TiVC<sub>2</sub> (P6<sub>3</sub>/mmc, hexagonal) was studied in r²SCAN, where its bare conduction-electron plasma energy E<sub>p</sub> equals 3.53 eV, its minimum unscreened ħω_p over polarizations equals 3.34 eV, its lowest bulk plasmon energy equals 12.61 eV, its absorptance averaged over the solar spectrum in the opaque limit equals 46 %, its visible light transmission (VLT) through a 10 nm film equals 22 % and its hyperbolic bandwidth equals 0.00 eV.